First-principles data

W(110)-(2×1) with 0.5 ML of O in threefold hollow sites, C atom (in CH3O; bonded to 3 H and O) of the adsorbed product of the step MeOH → OMe* + H* (MeOH dissociates at a bond to H), at a coverage of 0.88/nm² / r2SCAN ΔSCF on r2SCAN+rVV10 geometries (remark: its lab check passed, but had no case like this; the product may have lower forms) / C 1s binding energy (referenced to the Fermi level, calibrated to one measured line) 286.11 eV
clean (001)-oriented C54 TiSi<sub>2</sub> surface, C atom (bonded to O and Co; one of 2 alike) of intact adsorbed dicobalt hexacarbonyl tert-butylacetylene, at a coverage of 0.64/nm² / r2SCAN ΔSCF on r2SCAN+rVV10 geometries (remark: its lab check passed, but had no case like this; the thin slab distorts; the surface is metastable, as it has a lower form; partly dissociated, with a bond stretched by over 18%) / C 1s binding energy (referenced to the Fermi level, calibrated to one measured line) 286.17 eV
silicon (100) surface (2×1) whose dimers each carry one hydrogen atom and one NH<sub>2</sub> group, with all the groups on the same side of the row, C atom (bonded to 3 H and Ga; one of 3 alike) of intact adsorbed GaMe3, at a coverage of 0.85/nm² / PBEsol ΔSCF on r2SCAN+rVV10 geometries (remark: its lab check passed, but had no case like this) / E<sub>B</sub>(C 1s) (adsorbate-free surface E<sub>vac</sub> = 0, calibrated to one experimental line) 287.45 eV
bare m-ZrO<sub>2</sub>(-111) surface, C atom (bonded to H and 2 C; one of 4 alike) of intact adsorbed MgCp2, at a coverage of 0.75/nm² / r2SCAN ΔSCF on r2SCAN+rVV10 geometries (remark: its lab check passed, but had no case like this; partly dissociated, with a bond stretched by over 18%) / E<sub>B</sub>(C 1s) (adsorbate-free surface E<sub>vac</sub> = 0, calibrated to one experimental line) 289.07 eV
bare (111)-oriented iridium surface, C atom (bonded to 2 C and Co, and to Ir of the surface) of intact adsorbed dicobalt hexacarbonyl tert-butylacetylene, at a coverage of 0.63/nm² / PBEsol ΔSCF on r2SCAN+rVV10 geometries (remark: its lab check passed, but had no case like this; partly dissociated, with a bond stretched by over 18%; at best metastable, as a reacted form is lower) / C 1s binding energy (referenced to the Fermi level, calibrated to one measured line) 283.91 eV
SiO<sub>2</sub>(101) (α-cristobalite, single SiOH: 4.9 nm⁻²), C atom (in CHNiO2; bonded to H, 2 O and Ni) of the adsorbed product of the step O-Ni(C5H5)* + HCOOH → O-Ni(O2CH)* + CpH (earlier: NiCp2 binds at O-H and loses Cp as CpH), at a coverage of 0.61/nm² / PBEsol ΔSCF on r2SCAN+rVV10 geometries (remark: its lab check passed, but had no case like this; the product may have lower forms; less sure, as electrons probably drifted into a level that the hole pulls down) / E<sub>B</sub>(C 1s) (adsorbate-free surface E<sub>vac</sub> = 0, calibrated to one experimental line) 294.15 eV
bare monoclinic HfO2(-111), C atom (bonded to H and 2 C, and to Hf of the surface; one of 3 alike) of intact adsorbed MgCp2, coverage 0.76 per nm² / PBEsol ΔSCF on r2SCAN+rVV10 geometries (remark: its lab check passed, but had no case like this; partly dissociated, with a bond stretched by over 18%) / E<sub>B</sub>(C 1s) (adsorbate-free surface E<sub>vac</sub> = 0, calibrated to one experimental line) 289.22 eV
β-Si3N4(0001) with 6.0 NH2 and 6.0 NH per nm², C atom (in a molecule with no bond to the surface; bonded to 2 H, N and C; C-N 1.46 Å, C-C 1.52 Å) of intact adsorbed Ta(NtBu)(NEt2)3, coverage 0.67 per nm² / HSE06 ΔSCF on r2SCAN+rVV10 geometries (remark: its lab check passed, but had no case like this) / E<sub>B</sub>(C 1s) (adsorbate-free surface E<sub>vac</sub> = 0, calibrated to one experimental line) 289.46 eV
hydroxylated α-Al<sub>2</sub>O<sub>3</sub>(0001) surface with 5.1 terminal and 5.1 bridging OH groups per nm², C atom (in C6H8N, which has no bond to the surface; bonded to 2 C and N) of reacted aniline (turned into C6H8N (with H from the slab, with no bond to the surface)), at a coverage of 0.73/nm² / r2SCAN ΔSCF on r2SCAN+rVV10 geometries (remark: other products may be lower) / E<sub>B</sub>(C 1s) (adsorbate-free surface E<sub>vac</sub> = 0, calibrated to one experimental line) 292.27 eV
bare (111)-oriented copper surface, C atom (in C2H5N; bonded to 2 H and N) of the adsorbed product of the step NMe2* → MeN=CH2* + H* (earlier: NMe2 is adsorbed alone), at a coverage of 1.14/nm² / r2SCAN ΔSCF on r2SCAN+rVV10 geometries (remark: its lab check passed, but had no case like this; the product may have lower forms) / C 1s binding energy (referenced to the Fermi level, calibrated to one measured line) 285.01 eV
pristine p(2×2)-reconstructed Ge(100) with buckled dimers, C atom (in C2H6N; bonded to 3 H and N; one of 2 alike) of the adsorbed product of the step Zr(NMe2)4 → Zr(NMe2)3* + NMe2*, at a coverage of 0.78/nm² / HSE06 ΔSCF on r2SCAN+rVV10 geometries (remark: its lab check passed, but had no case like this; the product may have lower forms) / E<sub>B</sub>(C 1s) (adsorbate-free surface E<sub>vac</sub> = 0, calibrated to one experimental line) 289.98 eV
bare hexagonal La2O3(0001), C atom (bonded to H, O and 2 C) of intact adsorbed iPrOH, coverage 0.83 per nm² / PBEsol ΔSCF on r2SCAN+rVV10 geometries (remark: its lab check passed, but had no case like this; a little less sure, as it converged slowly) / E<sub>B</sub>(C 1s) (adsorbate-free surface E<sub>vac</sub> = 0, calibrated to one experimental line) 291.09 eV
bare (110)-oriented molybdenum surface, C atom (in C14H20HfO; bonded to 2 C and Hf, and to Mo of the surface) of reacted Hf(MeCp)2Me(OMe) (rearranged), at a coverage of 0.65/nm² / RPBE ΔSCF on r2SCAN+rVV10 geometries (remark: its lab check passed, but had no case like this; other products may be lower) / C 1s binding energy (referenced to the Fermi level, calibrated to one measured line) 283.25 eV
bare (110)-oriented tantalum surface, C atom (in C6H18N3Si; bonded to 3 H and N; 5.1 Å above the adsorbate-free surface's top heavy atom; one of 5 alike) of reacted SiH(NMe2)3 (split into C6H18N3Si (on Ta) and H (on Ta)), at a coverage of 0.81/nm² / RPBE ΔSCF on r2SCAN+rVV10 geometries (remark: its lab check passed, but had no case like this; other products may be lower; the hole is probably overscreened in this small cell; a charge-transfer final state, so the main line may lie higher) / C 1s binding energy (referenced to the Fermi level, calibrated to one measured line) 286.26 eV
amorphous InGaZnO<sub>4</sub> with a surface OH density of 6.9 nm⁻², C atom (in C4H12HfN2; bonded to 3 H and N; one of 4 alike) of the adsorbed product of the step O-H* + O-Hf(NMe2)3* → (O)2Hf(NMe2)2* + HNMe2 (earlier: Hf(NMe2)4 binds at O-H and loses NMe2 as HNMe2), at a coverage of 0.86/nm² / r2SCAN ΔSCF on r2SCAN+rVV10 geometries (remark: its lab check passed, but had no case like this; one small patch, and a learned potential made the glass; the surface is metastable, as it has a lower form; the product may have lower forms) / E<sub>B</sub>(C 1s) (adsorbate-free surface E<sub>vac</sub> = 0, calibrated to one experimental line) 290.06 eV
bare (111)-oriented aluminum surface, C atom (in C5H5; bonded to H and 2 C; one of 4 alike) of the adsorbed product of the step RuCp2 → Ru(C5H5)* + C5H5*, at a coverage of 0.91/nm² / RPBE ΔSCF on r2SCAN+rVV10 geometries (remark: its lab check passed, but had no case like this; the product may have lower forms) / C 1s binding energy (referenced to the Fermi level, calibrated to one measured line) 284.14 eV